Computed values

CuCrSnS4 (space group Imma) / r2SCAN meta-GGA (remark: without LO-TO splitting) / top zone-centre optical mode 370 cm⁻¹
Ba2Zn2As2O (space group C2/m) / r2SCAN meta-GGA (remark: without LO-TO splitting) / top zone-centre optical mode 390 cm⁻¹